DFT results

Cs3AgCl4 in #221 by MACE-MPA-0 (machine-learned potential) (remark: doubtful: the cell and its end members may not have kept one structure) → energy of mixing from CsCl and AgCl in the Fm-3m structure 133.1 meV/atom
CsAgCl2 in P4/mmm by PBE+D3(BJ) (remark: doubtful: it includes the strain energy of another functional's geometry) → energy of mixing from CsCl and AgCl in the Fm-3m structure 264.7 meV/atom